First-principles data

With HSE06 with spin–orbit coupling, we obtain for the Si/Si0.84375Ge0.15625 heterojunction, coherently strained to (001)-oriented Si0.3125Ge0.6875 a conduction band offset ΔEc (positive if lower in Si) of 0.125 eV, a valence band offset ΔEv (positive if lower in Si0.84375Ge0.15625) of -0.0728 eV, a computed band gap of Si of 0.669 eV and a computed band gap of Si0.84375Ge0.15625 of 0.721 eV.

With a dielectric-dependent hybrid with spin–orbit coupling, we obtain for the SrZrO3/BaZrO3 heterojunction, coherently strained to (001)-oriented SrZrO3 (remark: this method failed a lab check: barrier for electrons) a conduction band offset ΔEc (positive if lower in SrZrO3) of -0.523 eV.